First-principles data

Calculations on the third intermediate in the aqueous cleavage of the Si-N bond of SiF3-NHSiH3 (a cluster model of silicon nitride) by HF2⁻ (3 further explicit waters, etchant at 1 mol/L, associative path; at this point: adduct) with B3LYP-D4/C-PCM yield a Si-N bond distance (bond to the leaving group) of 1.958 Å, a Si–O bond distance (new bond) of 1.833 Å and a ∠(new ligand–central atom–leaving group) of 89 °.
Calculations on gaseous Si(NEt2)(OMe)3 (name: (diethylamino)trimethoxysilane) with ωB97X-D3(BJ) yield a Si–N interatomic distance of 1.699 Å, a central atom–ligand distance d(Si–O) of 1.640 Å, a smallest angle subtended at silicon by its nitrogen and oxygen neighbours of 107 °, a maximum N-Si-O angle of 115 °, a min ∠O-Si-O of 105 ° and a ∠(O–Si–O)_max of 113 °.
Calculations on the transition state of the gas-phase reaction Si(CH3)2(N(CH3)2)2 + SiCl(OSiH3)3 → SiCl(CH3)2(N(CH3)2) + Si(OSiH3)3(N(CH3)2) (singlet path; second reactant: a molecular model of a chloride; surface modeled: silica) with ωB97X-D3(BJ) yield a Si-N distance (forming bond) of 1.77 Å and a Mayer bond order of the incipient Si···N bond of 0.95.
With B3LYP-D4/C-PCM, we obtain for the third transition state for Si–N bond cleavage by aqueous NH₂O⁻ in the silicon nitride cluster model Si(NH₂)₂F-NHSiH₃ (3 further explicit waters, etchant at 1 mol/L, associative path; at this point: Si-O forms) a Si-N bond distance (bond to the leaving group) of 1.759 Å, a magnitude of the imaginary wavenumber of 99 cm^-1, a Si-O distance (forming bond) of 2.613 Å and a ∠(incoming group···central atom–leaving group) of 175 °.
Calculations on the first transition state in the aqueous cleavage of the Si-N bond of SiF3-NHSiH3 (a cluster model of silicon nitride) by water (helped by HF) (3 further explicit waters, etchant at 1 mol/L, associative path; at this point: Si-O forms) with B3LYP-D4/C-PCM (remark: the vibrations don't confirm a saddle) yield a Si-N bond distance (bond to the leaving group) of 1.664 Å, a magnitude of the imaginary wavenumber of 27 cm^-1, a Si-O distance (forming bond) of 3.222 Å and a ∠(incoming group···central atom–leaving group) of 67 °.
Calculations on the second intermediate in the aqueous cleavage of the Si-N bond of Si(NH2)3-N(CH3)2 (a cluster model of SiCN) by acid hydrolysis with H3O⁺ (3 further explicit waters, etchant at 1 mol/L, associative path; at this point: adduct) with B3LYP-D4/C-PCM yield a Si-N bond distance (bond to the leaving group) of 1.996 Å, a Si–O bond distance (new bond) of 1.661 Å and a ∠(new ligand–central atom–leaving group) of 89 °.
With B3LYP-D4/C-PCM, we obtain for the fourth intermediate in the aqueous cleavage of the Si-N bond of Si(NH2)2F-NHSiH3 (a cluster model of silicon nitride) by H2F3⁻ (3 further explicit waters, etchant at 1 mol/L, associative path; at this point: adduct) a Si-N bond distance (bond to the leaving group) of 1.787 Å, a Si–O bond distance (new bond) of 1.737 Å and a ∠(new ligand–central atom–leaving group) of 98 °.
Calculations on the reactant complex for C₆H₅NH₂ + cyclo[OSiH₂OSiH₂OSiH₂OSiH₂] → C₆H₅NHSiH₂OSiH₂OSiH₂OSiH₂OH in the gas phase (singlet; second reactant: a molecular model of a siloxane ring of four Si; surface modeled: silica) with ωB97X-D3(BJ) yield a separation of the silicon and nitrogen atoms between which the reaction forms a bond of 3.32 Å and a Si-N Mayer bond order (bond formed by the reaction) of 0.03.
With ωB97X-D3(BJ), we obtain for the reactant complex of the gas-phase reaction Si(CH3)3(NHSi(CH3)3) + Si(NH2)4 → Si(CH3)3(NH2) + Si(CH3)3(NHSi(NH2)3) (singlet; second reactant: a molecular model of an amino group; surface modeled: silicon nitride) a Si-N distance (shorter bond that the reaction breaks) of 1.72 Å, a Si-N Mayer bond order (shorter bond that the reaction breaks) of 1.21, a Si-N distance (longer bond that the reaction breaks) of 1.73 Å, a Si-N Mayer bond order (longer bond that the reaction breaks) of 1.05, a Si–N distance for the shorter bond formed in the reaction of 3.85 Å and a Si–N bond order (Mayer) for the shorter of the bonds formed in the reaction of 0.00.
With B3LYP-D4/C-PCM, we obtain for the solute Si(NH₂)₂F-NH₂ in liquid H2O (reactant, before attack at the bond written as a dash) a Si-N bond distance (bond to the leaving group) of 1.700 Å.
With B3LYP-D4/C-PCM, we obtain for the third intermediate in the aqueous cleavage of the Si-N bond of Si(OH)3-NHSiH3 (a cluster model of silicon nitride) by water (helped by NH3) (3 further explicit waters, etchant at 1 mol/L, associative path; at this point: adduct) a Si-N bond distance (bond to the leaving group) of 2.046 Å.
With B3LYP-D4/C-PCM, we obtain for the first intermediate of Si-N bond cleavage by OH⁻ in the silicon nitride cluster model Si(NHSiH₃)₂(NH₂)-NHSiH₃ in aqueous solution (3 further explicit waters, etchant at 1 mol/L, associative path; at this point: adduct) a Si-N bond distance (bond to the leaving group) of 1.760 Å, a Si–O bond distance (new bond) of 1.863 Å and a ∠(new ligand–central atom–leaving group) of 86 °.